First-principles data

Q: What does rev-vdW-DF2 give for an ordered monolayer of the phosphonic acid C11H26NO3P (R-PO(OH)2 → RPO3H* + ½ H2, R = 11-aminoundecyl) on bare Co(0001) (3.17 molecules per nm², 1 per cell)?
A: The number of gauche bonds in the tails is 0 per cell, the mean number of bonds to the surface is 2 per molecule and the mean bond length from the molecule's O to the surface's Co is 2.00 Å.

Task: estimate the rev-vdW-DF2 result for an ordered monolayer of the carboxylic acid C13H26O2 (R-COOH → RCOO* + H*, R = dodecyl, H* on a surface anion) on adsorbate-free MgO(100) (3.79 × 10¹⁴ molecules/cm², 1 per cell).
Answer: number of gauche bonds in the tails 0 per cell, mean number of bonds to the surface 2 per molecule and mean bond length from the molecule's O to the surface's Mg 2.06 Å

Q: What does rev-vdW-DF2 give for an ordered monolayer of the amine C4H11N (R-NH2 → RNH2*, R = butyl) on adsorbate-free TiN(100) (3.2 × 10¹⁴ molecules/cm², 2 per cell)?
A: The number of gauche bonds in the tails is 0 per cell, the mean number of bonds to the surface is 1 per molecule and the mean bond length from the molecule's N to the surface's Ti is 2.31 Å.

Task: estimate the rev-vdW-DF2 result for an ordered monolayer of the amine C18H39N (R-NH2 → RNH2*, R = octadecyl) on bare CoSi2(111), ending in a Si-Co-Si trilayer (4.1 × 10¹⁴ molecules/cm², 2 per cell) (remark: not every molecule is bonded to the surface).
Answer: number of gauche bonds in the tails 0 per cell, mean number of bonds to the surface 0.5 per molecule and bond length from the molecule's N to the surface's Si 1.95 Å

Q: What does rev-vdW-DF2 give for an ordered monolayer of the carboxylic acid C13H23F3O2 (R-COOH → RCOO* + ½ H2, R = 12,12,12-trifluorododecyl) on bare RuAl(110) (3.99 molecules per nm², 1 per cell) (remark: r2SCAN+rVV10's magnetism here may be an artefact)?
A: The number of gauche bonds in the tails is 0 per cell, the mean number of bonds to the surface is 2 per molecule and the mean bond length from the molecule's O to the surface's Ru is 2.12 Å.

Task: estimate the rev-vdW-DF2 result for an ordered monolayer of the phosphonic acid C4H11O3P (R-PO(OH)2 → RPO3H* + ½ H2, R = butyl) on bare Re(0001) surface (3.81 × 10¹⁴ molecules/cm², 1 per cell).
Answer: number of gauche bonds in the tails 0 per cell, mean number of bonds to the surface 3 per molecule and mean bond length from the molecule's O to the surface's Re 2.30 Å

Q: What does rev-vdW-DF2 give for an ordered monolayer of the phosphonic acid C10H6F17O3P (R-PO(OH)2 → RPO3* + H2, R = 1H,1H,2H,2H-perfluorodecyl) on adsorbate-free NiAl(110) (3.46 × 10¹⁴ molecules/cm², 2 per cell)?
A: The number of gauche bonds in the tails is 0 per cell, the mean number of bonds to the surface is 3.5 per molecule, the mean bond length from the molecule's O to the surface's Al is 1.89 Å and the bond length from the molecule's O to the surface's Ni is 2.17 Å.

Q: What does rev-vdW-DF2 give for an ordered monolayer of the sulfonic acid C8H18O3S (R-SO3H → RSO3* + H*, R = octyl, H* on a surface anion) on bare tetragonal SrTiO3(001), TiO2-ended (3.3 × 10¹⁴ molecules/cm², 1 per cell)?
A: The number of gauche bonds in the tails is 0 per cell, the mean number of bonds to the surface is 2 per molecule and the mean bond length from the molecule's O to the surface's Ti is 2.09 Å.

Task: estimate the rev-vdW-DF2 result for an ordered monolayer of the thiol C12H23F3S (R-SH → RS* + H*, R = 12,12,12-trifluorododecyl, H* on a surface anion) on clean wurtzite ZnO(10-10) slab (2.39 × 10¹⁴ molecules/cm², 2 per cell).
Answer: number of gauche bonds in the tails 0 per cell, mean number of bonds to the surface 2 per molecule and mean bond length from the molecule's S to the surface's Zn 2.41 Å

Q: What does rev-vdW-DF2 give for an ordered monolayer of the amine C4H11N (R-NH2 → RNH2*, R = butyl) on clean rutile TiO2(110) (3.49 × 10¹⁴ molecules/cm², 2 per cell) (remark: sensitive to the slab's thickness)?
A: The number of gauche bonds in the tails is 0 per cell, the mean number of bonds to the surface is 1 per molecule and the mean bond length from the molecule's N to the surface's Ti is 2.31 Å.

Q: What does rev-vdW-DF2 give for an ordered monolayer of the alcohol C8H18O (R-OH → RO* + H*, R = octyl, H* on a surface anion) on bare monoclinic ZrO2(-111) (4.51 molecules per nm², 2 per cell) (remark: protons moved, so the layer isn't quite the equation's product)?
A: The number of gauche bonds in the tails is 0 per cell, the mean number of bonds to the surface is 1 per molecule and the mean bond length from the molecule's O to the surface's Zr is 2.23 Å.

Q: What does rev-vdW-DF2 give for an ordered monolayer of the carboxylic acid C9H18O2 (R-COOH → RCOO* + ½ H2, R = octyl) on bare Pd(111) (4.36 molecules per nm², 2 per cell) (remark: r2SCAN+rVV10's magnetism here may be an artefact)?
A: The number of gauche bonds in the tails is 0 per cell, the mean number of bonds to the surface is 2 per molecule and the mean bond length from the molecule's O to the surface's Pd is 2.10 Å.

Task: estimate the rev-vdW-DF2 result for an ordered monolayer of the sulfonic acid C12H26O3S (R-SO3H → RSO3* + ½ H2, R = dodecyl) on bare Pt(111) (5 molecules per nm², 1 per cell) (remark: includes a rearrangement of the surface).
Answer: number of gauche bonds in the tails 0 per cell, mean number of bonds to the surface 2 per molecule and mean bond length from the molecule's O to the surface's Pt 2.19 Å

Task: estimate the rev-vdW-DF2 result for an ordered monolayer of the amine C12H27N (R-NH2 → RNH2*, R = dodecyl) on bare Ta(110) surface (3.72 × 10¹⁴ molecules/cm², 2 per cell).
Answer: number of gauche bonds in the tails 0 per cell, mean number of bonds to the surface 1 per molecule and mean bond length from the molecule's N to the surface's Ta 2.33 Å

Q: What does rev-vdW-DF2 give for an ordered monolayer of the phosphonic acid C8H19O3P (R-PO(OH)2 → RPO3H* + ½ H2, R = octyl) on bare Ni(111) surface (3.21 × 10¹⁴ molecules/cm², 1 per cell)?
A: The number of gauche bonds in the tails is 0 per cell, the mean number of bonds to the surface is 2 per molecule and the mean bond length from the molecule's O to the surface's Ni is 1.98 Å.

Task: estimate the rev-vdW-DF2 result for an ordered monolayer of the thiol C4H10S (R-SH → RS* + ½ H2, R = butyl) on adsorbate-free ZrN(100) (3.82 × 10¹⁴ molecules/cm², 2 per cell).
Answer: number of gauche bonds in the tails 0 per cell, mean number of bonds to the surface 2 per molecule and mean bond length from the molecule's S to the surface's Zr 2.74 Å